Within transition-state theory on rev-vdW-DF2//r²SCAN+rVV10, the reaction Ru(tmm)(CO)3 → C7H5O3Ru* + H* (by C-H scission; Ru(tmm)(CO)3 = tricarbonyl(trimethylenemethane)ruthenium) at a full inhibitor layer of ethanol (bound by EtOH → C2H5O* + ½ H2; 6.7 per nm²) on clean tungsten (110) surface (lateral cell area 1.48 nm², under 10 Pa of gas) (remark: not checked against measurements; assumes that the H is carried off; from a constrained structure, not a true saddle; the inhibitors move aside, over an unknown barrier; the top may be a constrained point on the way into the layer; with estimated vibrations) is found to have a log₁₀ of the net reaction rate per surface site (s⁻¹) at 150 °C, side reactions ignored of -34.0, a log₁₀ of the net reaction rate per surface site (s⁻¹) at 250 °C, side reactions ignored of -28.1 and a log₁₀ of the net reaction rate per surface site (s⁻¹) at 350 °C, side reactions ignored of -24.1.

The reaction Hf(OiPr)4 → C12H27HfO4* + H* (by C-H scission; Hf(OiPr)4 = tetraisopropoxohafnium) at a full inhibitor layer of acetylacetone (enol) (bound by Hacac → C5H7O2* + ½ H2; 2.7 per nm²) on clean copper (111) surface (lateral cell area 1.48 nm², under 10 Pa of gas) was studied in transition-state theory on rev-vdW-DF2//r²SCAN+rVV10 (remark: not checked against measurements; a product has no bond to the surface, and might desorb; an unconfirmed saddle; assumes that the H is carried off; the inhibitors move aside, over an unknown barrier; with estimated vibrations), where its log₁₀ of the net reaction rate per surface site (s⁻¹) at 150 °C, side reactions ignored equals -5.0, its log₁₀ of the net reaction rate per surface site (s⁻¹) at 250 °C, side reactions ignored equals -4.8 and its log₁₀ of the net reaction rate per surface site (s⁻¹) at 350 °C, side reactions ignored equals -4.5.